Calculated properties

Compound	System	Theory	Remark	Ti 2p3/2 initial-state shift vs. the substrate line [eV]
clean TiN(100) slab	surface Ti atom (bonded to 5 N, and to O of the adsorbate; 0.5 Å above the adsorbate-free surface's top heavy atom) beside the adsorbed product of the step RuO4 → RuO3* + O*, θ = 0.86 nm⁻²	r2SCAN ΔSCF on r2SCAN+rVV10 geometries	its lab check passed, but had no case like this; may be in another magnetic state; the product may have lower forms	-0.73